Calculated properties

When the aqueous [AsO3(H3SiO4)]²⁻ ion (tetrahedral, singlet, ligand bound by 1 O, protonated at O ×3; ligand, in any protonation state: silicate) is calculated with B3LYP-D4/C-PCM with no outer waters, the As–O(ligand) bond length is 1.844 Å, the shortest bond length from As to oxo is 1.669 Å and the longest As–O_oxo bond length is 1.691 Å.